DFT results

r2SCAN with independent particles and HSE06's gap, at 589 nm run on spinel zinc gallate (Fd-3m), gap: HSE06, wavelength: 589, thickness: 500 finished: n at 589 nm (for ħω < direct E_g) = 1.902, birefringence at 589 nm (if below the direct band gap) = 0.000
r2SCAN with independent particles and r2SCANh's gap, at 589 nm run on orthorhombic RbLuZnSe3 (Cmcm), gap: own, wavelength: 589, thickness: 500 finished: n at 589 nm (for ħω < direct E_g) = 2.381, birefringence at 589 nm (if below the direct band gap) = 0.151
r2SCAN with independent particles and HSE06's gap, at 589 nm run on Cs2IrOCl5 (Cmcm), gap: HSE06, wavelength: 589, thickness: 500 finished: n at 589 nm (for ħω < direct E_g) = 1.91, birefringence at 589 nm (if below the direct band gap) = 0.093
r2SCAN with independent particles and HSE06's gap, at 589 nm run on monoclinic samarium metaborate (SmB3O6) (C2/c), gap: HSE06, wavelength: 589, thickness: 500 (remark: 4f levels left out) finished: n at 589 nm (for ħω < direct E_g) = 1.746, birefringence at 589 nm (if below the direct band gap) = 0.069
r2SCAN with independent particles and HSE06's gap, at 589 nm run on tetragonal Ba2CuScO4 (P4/mmm), gap: HSE06, wavelength: 589, thickness: 500 finished: n at 589 nm (for ħω < direct E_g) = 2.096, birefringence at 589 nm (if below the direct band gap) = 0.016
r2SCAN+rVV10 with independent particles and HSE06's gap, at 589 nm run on orthorhombic BaAg2SiS4 (I222), gap: HSE06, wavelength: 589, thickness: 500 finished: n at 589 nm (for ħω < direct E_g) = 2.51, birefringence at 589 nm (if below the direct band gap) = 0.157
r2SCAN with independent particles and HSE06's gap, at 589 nm run on tetragonal Ba3Sc2F12 (P4/mbm), gap: HSE06, wavelength: 589, thickness: 500 finished: n at 589 nm (for ħω < direct E_g) = 1.555, birefringence at 589 nm (if below the direct band gap) = 0.008
r2SCAN+rVV10 with independent particles and HSE06's gap, at 589 nm run on NaZn(OH)3 (P42bc), gap: HSE06, wavelength: 589, thickness: 500 finished: n at 589 nm (for ħω < direct E_g) = 1.60, birefringence at 589 nm (if below the direct band gap) = 0.016
r2SCAN with independent particles and r2SCANh's gap, at 589 nm run on hexagonal RbPbIO6 (P6322), gap: own, wavelength: 589, thickness: 500 finished: n at 589 nm (for ħω < direct E_g) = 1.86, birefringence at 589 nm (if below the direct band gap) = 0.122
r2SCAN with independent particles and HSE06's gap, at 589 nm run on wolframite-type indium niobate, gap: HSE06, wavelength: 589, thickness: 500 finished: n at 589 nm (for ħω < direct E_g) = 2.18, birefringence at 589 nm (if below the direct band gap) = 0.092
r2SCAN+U with independent particles and HSE06's gap, at 589 nm run on orthorhombic LiMnTiO4 (Imma), gap: HSE06, wavelength: 589, thickness: 50 finished: n at 589 nm (for ħω < direct E_g) = 2.22, birefringence at 589 nm (if below the direct band gap) = 0.255
r2SCAN with independent particles and HSE06's gap, at 589 nm run on orthorhombic perovskite strontium zirconate (Pnma), gap: HSE06, wavelength: 589, thickness: 500 finished: n at 589 nm (for ħω < direct E_g) = 2.018, birefringence at 589 nm (if below the direct band gap) = 0.010
r2SCAN with independent particles and HSE06's gap, at 589 nm run on Sr2Ti3O8 (C2/m), gap: HSE06, wavelength: 589, thickness: 500 finished: n at 589 nm (for ħω < direct E_g) = 2.09, birefringence at 589 nm (if below the direct band gap) = 0.139
r2SCAN with independent particles and G0W0's gap, at 589 nm run on In2AlN3 (Cmc21), gap: G0W0, wavelength: 589, thickness: 500 finished: n at 589 nm (for ħω < direct E_g) = 2.51, birefringence at 589 nm (if below the direct band gap) = 0.002
r2SCAN with independent particles and HSE06's gap, at 589 nm run on chalcopyrite lithium gallium telluride, gap: HSE06, wavelength: 589, thickness: 500 finished: n at 589 nm (for ħω < direct E_g) = 2.88, birefringence at 589 nm (if below the direct band gap) = 0.072
r2SCAN with independent particles and HSE06's gap, at 589 nm run on zircon-type ZrSiO4, gap: HSE06, wavelength: 589, thickness: 500 finished: n at 589 nm (for ħω < direct E_g) = 1.91, birefringence at 589 nm (if below the direct band gap) = 0.059